DFT results

crystal & case & method & largest Br–Si–Cl bond angle [deg] \\
\hline
gaseous SiClBr3⁺ & doublet, cation of: tribromochlorosilane & ωB97X-D3(BJ) & 117 \\